- clean RuAl(110) surface, ordered monolayer of the thiol C7H8S (R-SH → RS* + ½ H2, R = benzyl), molecular coverage 3.19 nm⁻², 2 per periodic cell: BEEF-vdW on rev-vdW-DF2 geometries (remark: not checked against measurements; r2SCAN+rVV10's magnetism here may be an artefact) work function of the surface without the monolayer 4.91 eV
- amorphous In-Ga-Zn oxide (In:Ga:Zn = 1:4:1), O atom (bonded to 3 Ga at 1.90 to 1.92 Å), defect-free, quenched sample 6: r2SCAN (remark: such values missed their lab check; a learned potential made the glass) C_Q (e²qQ/h) of ¹⁷O 6.00 MHz, EFG asymmetry parameter η 0.46
- polar o-Hf0.5Zr0.5O2 co-doped on the cation sublattice with La (6.25%) and W (3.12%), fully relaxed, one Zr15Hf14La2WO64 SQS, uniform switching through the tetragonal P4_2/nmc structure: r2SCAN (remark: not checked against measurements) energy barrier for polarization reversal 33.2 meV per formula unit, energy difference between the reversed and initial states at fixed dopant positions -9.7 meV per formula unit, P_s along c (ΔP/2) 48.1 μC/cm²
- Ce-doped Zn2SnO4 (P4122), 12.5% Ce_Zn, 3.1×10²¹ cm⁻³, neutral impurity under periodic boundary conditions, site surrounded by 4 O, cell held at the undoped r2SCAN lattice, without spin-orbit coupling: TASK on r2SCAN geometries (remark: not checked against measurements) ΔE_V on doping (host-core aligned) -0.117 eV, Bloch spectral weight of the VB edge 83 %, percentage contribution of cerium to the valence band maximum (VBM) 0.5 %, minority-minus-majority spin splitting of the valence band maximum (VBM) 0.001 eV, doping-induced conduction band edge shift (aligned at the host cores) -0.021 eV, fraction of spectral weight preserved at the conduction band edge 84 %
- GaN(0001) (initially 0.75 ML OH + 0.25 ML H2O filling the Ga top sites) with 8.6 Br atoms per nm² in place of OH, reaction OH(surface) + 1/2 Br2(g) → Br(surface) + 1/2 O2(g) + 1/2 H2(g), cell area 1.05 nm²: HSE06//r2SCAN+rVV10 (remark: not checked against measurements; a rebuilt layer, which a real surface needn't reach; the polar slab has an unscreened field; the starting surface has a lower form) average reaction energy from zero to this coverage 1.74 eV
- (111)-oriented germanium in which every top surface atom carries one H atom, etch step (*Ge)SiH3 + H2O(g) → *GeH + SiH3(OH)(g) (H2O breaking the last Si-Ge back bond), in-plane cell area of 1.25 nm²: HSE06-D3(BJ)//r2SCAN+rVV10 (remark: not checked against measurements) energy of adsorption before reaction (negative = favourable) -0.11 eV, net energy change from isolated reactants to isolated products -0.15 eV, energy of the adsorbed products relative to the separated reactants -0.43 eV, E_des of the gaseous product 0.28 eV
- YAl3N4 [No. 8], O_i, ordered structure, atoms exchanged with the bulk elements: r2SCAN with HSE06 band edges (remark: a lower state may be missing; not checked against measurements) formation energy (E_F = E_g/2) -1.21 eV, equilibrium charge state for a mid-gap Fermi level 0.00 e
- aqueous cleavage of the In-O bond of In(OH)2(H2O)-OGa(OH)2(H2O) (a cluster model of an oxide of In, Ga, Zn or Sn, such as IGZO or ITO) by H2O2 (keeping its O-O bond), plus 3 explicit H2O, etchant conc. 1 M, route beginning with attachment of the incoming group to the metal: PBE0-D3(BJ)/SMD//B3LYP-D4 (remark: this method missed its lab check; the metal has fewer neighbors than in many solids, so may react far more easily than its film; the metal may hold too few waters; ωB97M-V's barriers on metals are below measured ones; forms with a further bridge, which can be much lower, were left out) lg(k/s⁻¹) per bond from Eyring theory at 25 °C and c(etchant) = 1 mol/L 5.1
- Ag at the Mo(110)/Si-terminated 3C-SiC(111) coincidence interface, Mo-site substitutional solute 1.0 Å off the interface plane, 1 solute per 0.84 nm², 6:5 surface-cell ratio, 19.5° in-plane rotation, SiC under 2.3% and 0.2% strain: r2SCAN (remark: not checked against measurements; an idealized interface, with no sites tried inside the SiC) impurity segregation energy with respect to the substitutional position in bulk Mo (negative = attractive) -0.71 eV
- WO2Cl2* dissociation into WO2Cl* and Cl* on the Si-terminated (112) surface of tetragonal WSi2 with 18.5 preadsorbed W atoms per nm², A = 1.24 nm²: rev-vdW-DF2 (remark: this method missed its lab check on clean surfaces' barriers; the surface itself rearranges; the layer is metastable; the clean surface's value is doubtful) E_TS(covered) − E_TS(clean), both relative to the gas phase -5.23 eV
- c-In2O3, Ag_In, 6-coordinate In site, mean In–O bond length 2.18 Å, spin-only moments 1 μB (charge +1) and 0 μB (charge 0), charge 0 in a higher-lying local minimum: HSE06 (remark: a lower electronic state was found; such barriers missed their lab check, and real ones can be far lower) height of the crossing point above the initial-state minimum in the configuration coordinate diagram, electron capture at q = +1 0.09 eV, Marcus-theory energy barrier to electron capture, initial charge +1 0.13 eV
- reaction CHC* → CH* + C* on Al-terminated D023-ZrAl3(110): optB88-vdW//rev-vdW-DF2 (remark: the same calculation in rev-vdW-DF2 missed its lab check; the saddle has no imaginary mode on a rigid slab) activation energy (E_a) relative to the adsorbed reactant state 1.16 eV